First-principles data

According to BEEF-vdW, ordered Mo0.875W0.125N in C2/m, #12 (remark: doubtful: it includes the strain energy of another functional's geometry) has an enthalpy of mixing ΔH_mix from the P63/mmc end members MoN and WN of 6.878 meV atom⁻¹.